Within B3LYP-D4/C-PCM with 12 explicit outer waters, the [Ce(H2NSO3)(H2O)8]2+ cation in aqueous media (tricapped trigonal prismatic, doublet, ligand bound by 1 sulfuryl O; ligand, in any protonation state: sulfamate) is found to have a mean Ce–O(sulfuryl) bond length of 2.587 angstrom, a mean Ce–O(H2O) bond length of 2.612 angstrom, a number of H-bonds donated to outer-shell waters of 15 and a number of H-bonds accepted from outer-shell waters of 6.